Calculated properties

formula & space group & system & observed & theory & result \\
\hline
AgCl$_3$Na$_2$ & Immm & +2% biaxial strain in (001), no Poisson relaxation & - & DFT-HSE06 & mean nearest-neighbour distance 2.833 angstrom; minimum first-shell distance around Cl 2.830 angstrom; maximum first-shell Cl–neighbour separation r$_{max}$ 2.877 angstrom \\
BeSe$_4$Zn$_3$ & I-42m & - & - & DFT-r2SCAN & volume 21.2 Å3/atom \\
Ga6AlSb7 & I-4m2 & - & - & DFT-r2SCAN & mass per unit volume 5.320 g/cm^3; mean nearest-neighbour distance 2.658 angstrom; cell length a 4.347 angstrom; lattice parameter c 42.87 angstrom; average nearest-neighbor distance at the 4-coordinate Sb site 2.659 angstrom \\
Cu$_2$YZn$_3$ & Cmmm & - & - & PET-OMat-S (machine-learned potential) & lowest optical-branch frequency at the BZ center (negative for an imaginary mode) 64.36 cm-1 \\
AsIrTe & Pca2$_1$ & - & - & DFT-r2SCAN & volume 19.9 Å3/atom \\
S$_2$Zr & R-3m & biaxial ε$_∥$ = +1%, (0001) plane & unstrained S2Zr (1T, P-3m1): band gap = 1.68 eV & HSE06+D3(BJ) & calculated band gap 1.49 eV \\
BaRaSe$_2$ & P4/mmm & superlattice, 1/1 stacking & - & DFT-r2SCAN & ε$_∞$ (isotropic average) 4.677; n$_∞$ (orientational average) 2.163; Δn (n$_e$ − n$_o$) 0.000 \\
VWIrPt & Pmmm & on the lattice of VWIrNi & - & DFT-r2SCAN & λ 0.308; electronic MFP λ$_e$ (T = 300 K) 12.28 nm \\